Calculated properties

crystal; method; remark; result
amorphous H₄₂B₂₅N₂₅C₈ (mass density 2.007 g cm⁻³); r²SCAN+rVV10; a learned potential made the glass; "Young's modulus 136 GPa; mean coordination 3.46; mean bond length 1.489 Å; formation energy -0.476 eV/atom; pressure 10 GPa"
amorphous Si₇₆C₁₁N₅O₈ (at.%, mass density 2.199 g cm⁻³); r²SCAN+rVV10; a learned potential made the glass; "Young's modulus 105 GPa; mean bond length 2.179 Å; formation energy -0.124 eV/atom; pressure -4.9 GPa"
amorphous B₄₅N₄₀H₁₅ (mass density 2.411 g cm⁻³); r²SCAN+rVV10; a learned potential made the glass; "Young's modulus 255 GPa; mean coordination 3.42; mean bond length 1.508 Å; formation energy -0.725 eV/atom; pressure 3.4 GPa"
amorphous B₄₅N₄₅H₁₀ (mass density 3.070 g cm⁻³); r²SCAN+rVV10; a learned potential made the glass; "Young's modulus 530 GPa; mean coordination 3.75; mean bond length 1.540 Å; formation energy -0.803 eV/atom; pressure 16 GPa"
amorphous B35H30N30Si5 at 1.649 g/cm³; r²SCAN+rVV10; a learned potential made the glass; "Young's modulus 62.6 GPa; mean bond length 1.511 Å; formation energy -0.638 eV/atom; pressure 0.47 GPa"
amorphous Si₄₃N₅₀O₇ (at.%, mass density 2.838 g cm⁻³); r²SCAN+rVV10; a learned potential made the glass; "Young's modulus 233 GPa; mean bond length 1.761 Å; formation energy -1.24 eV/atom; pressure -6.2 GPa"
amorphous N₄₀Si₃₉H₂₁ (mass density 2.855 g cm⁻³); r²SCAN+rVV10; a learned potential made the glass; "Young's modulus 204 GPa; mean bond length 1.778 Å; formation energy -0.699 eV/atom; pressure 5.3 GPa"
amorphous C₉₅H₅ (mass density 2.745 g cm⁻³); r²SCAN+rVV10; a learned potential made the glass; "Young's modulus 478 GPa; mean coordination 3.36; mean bond length 1.480 Å; formation energy 0.580 eV/atom; pressure 6.5 GPa"
amorphous Si₁₇C₂₇O₆H₅₀ (at.%, mass density 2.084 g cm⁻³); r²SCAN+rVV10; a learned potential made the glass; "Young's modulus 106 GPa; mean bond length 1.790 Å; formation energy -0.322 eV/atom; pressure 8.7 GPa"
amorphous B₃₅C₃₀Si₂₀N₁₅ (mass density 2.971 g cm⁻³); r²SCAN+rVV10; a learned potential made the glass; "Young's modulus 357 GPa; mean bond length 1.710 Å; formation energy -0.0929 eV/atom; pressure 8.4 GPa"
amorphous C₅₀Si₂₂B₁₅N₁₃ (mass density 3.073 g cm⁻³); r²SCAN+rVV10; a learned potential made the glass; "Young's modulus 374 GPa; mean coordination 3.75; mean bond length 1.688 Å; formation energy 0.121 eV/atom; pressure 12 GPa"
amorphous B₅C₉₀N₅ (at.%, mass density 3.162 g cm⁻³); r²SCAN+rVV10; a learned potential made the glass; "Young's modulus 719 GPa; mean coordination 3.74; mean bond length 1.529 Å; formation energy 0.564 eV/atom; pressure 10 GPa"
amorphous B₇₈C₁₃H₉ (mass density 2.095 g cm⁻³); r²SCAN+rVV10; a learned potential made the glass; "Young's modulus 258 GPa; mean coordination 5.39; mean bond length 1.760 Å; formation energy 0.201 eV/atom; pressure -4.2 GPa"
amorphous H₄₈Si₃₀C₁₇N₅ (mass density 2.214 g cm⁻³); r²SCAN+rVV10; a learned potential made the glass; "Young's modulus 115 GPa; mean bond length 1.855 Å; formation energy -0.0573 eV/atom; pressure 7.0 GPa"
amorphous C₉₅Si₅ (mass density 2.289 g cm⁻³); r²SCAN+rVV10; a learned potential made the glass; "Young's modulus 247 GPa; mean coordination 3.11; mean bond length 1.484 Å; formation energy 0.589 eV/atom; pressure 3.0 GPa"
amorphous H₄₅B₃₀N₂₅ (mass density 1.892 g cm⁻³); r²SCAN+rVV10; a learned potential made the glass; "Young's modulus 128 GPa; mean coordination 3.80; mean bond length 1.557 Å; formation energy -0.476 eV/atom; pressure 7.2 GPa"